Calculated properties

## Si₁₋ₓGeₓ (x = 0.90625)/MgS₁₋ₓSeₓ (x = 0.5) on a (110) GaAs substrate
HSE06+SOC results
remark: this method failed a lab check: barrier for electrons
electron barrier from the first layer into the second: 0.403 eV

## β-(InₓGa₁₋ₓ)₂O₃ (x = 0.125)/β-Ga₂O₃ on a (001) β-Al₁.₅In₀.₅O₃ substrate
a dielectric-dependent hybrid+SOC results
electron barrier from the first layer into the second: 0.164 eV
calculated first layer's gap: 4.86 eV
calculated second layer's gap: 5.04 eV

## GaAs₁₋ₓSbₓ (x = 0.4375)/InₓGa₁₋ₓAs (x = 0.1875) on a (110) GaAs substrate
HSE06+SOC results
electron barrier from the first layer into the second: -0.190 eV
hole barrier from the first layer into the second: 0.494 eV
calculated first layer's gap: 0.752 eV
calculated second layer's gap: 1.06 eV

## InₓAl₁₋ₓP (x = 0.875)/InₓGa₁₋ₓP (x = 0.875) on a (001) InP substrate
HSE06+SOC results
electron barrier from the first layer into the second: -0.163 eV
hole barrier from the first layer into the second: -0.0643 eV
calculated first layer's gap: 1.57 eV
calculated second layer's gap: 1.35 eV

## In₀.₆₈₇₅Al₀.₃₁₂₅P₀.₆₂₅Sb₀.₃₇₅/InₓAl₁₋ₓAs (x = 0.875) on a (001) InAs₀.₆₈₇₅P₀.₃₁₂₅ substrate
HSE06+SOC results
electron barrier from the first layer into the second: -0.665 eV
hole barrier from the first layer into the second: 0.159 eV
calculated first layer's gap: 1.08 eV
calculated second layer's gap: 0.570 eV

## β-Al₁.₅In₀.₂₅Ga₀.₂₅O₃/β-(AlₓGa₁₋ₓ)₂O₃ (x = 0.75) on a (−201) β-AlGaO₃ substrate
a dielectric-dependent hybrid+SOC results
electron barrier from the first layer into the second: 0.255 eV
calculated first layer's gap: 6.39 eV
calculated second layer's gap: 6.93 eV

## LaScO₃/BaZrO₃ on a (001) LaSc₀.₇₅Lu₀.₂₅O₃ substrate
a dielectric-dependent hybrid+SOC results
remark: this method failed a lab check: barrier for electrons
electron barrier from the first layer into the second: -1.22 eV

## ZnSe0.875Te0.125/Cd0.125Mg0.875S0.9375Se0.0625 on ZnSe(001)
HSE06+SOC results
electron barrier from the first layer into the second: 0.247 eV
hole barrier from the first layer into the second: 1.64 eV
calculated first layer's gap: 2.07 eV
calculated second layer's gap: 3.95 eV

## InₓGa₁₋ₓP (x = 0.5)/InₓAl₁₋ₓP (x = 0.25) on a (001) GaAs substrate
HSE06+SOC results
electron barrier from the first layer into the second: -0.227 eV
hole barrier from the first layer into the second: 0.336 eV
calculated first layer's gap: 1.94 eV
calculated second layer's gap: 2.05 eV

## AlAs/InₓGa₁₋ₓAs (x = 0.125) on a (001) AlP₀.₇₅Sb₀.₂₅ substrate
HSE06+SOC results
electron barrier from the first layer into the second: -0.218 eV
hole barrier from the first layer into the second: -0.638 eV
calculated first layer's gap: 1.95 eV
calculated second layer's gap: 1.10 eV

## AlAs/Ge on a (110) Ge substrate
HSE06+SOC results
remark: this method failed a lab check: barrier for electrons
electron barrier from the first layer into the second: 0.00657 eV
experiment: the interface of Ge with AlAs: conduction band offset 0.55 eV (AlAs's edge is the higher, 300 K)

## ZnₓCd₁₋ₓSe (x = 0.5)/HgₓCd₁₋ₓS (x = 0.375) on a (001) Zn₀.₇₅Cd₀.₂₅Se substrate
HSE06+SOC results
electron barrier from the first layer into the second: -0.708 eV
hole barrier from the first layer into the second: 0.307 eV
calculated first layer's gap: 1.73 eV
calculated second layer's gap: 1.33 eV